Simulation summary

Q: What does B3LYP-D4/C-PCM with no outer waters give for [Cu(OH)₃(H₂O)] in aqueous solution (square-planar geometry, singlet state)?
A: The shortest Cu–OH bond length is 1.803 Å, the largest Cu–O(hydroxido) bond distance is 1.821 Å and the r(Cu–O_water) is 1.941 Å.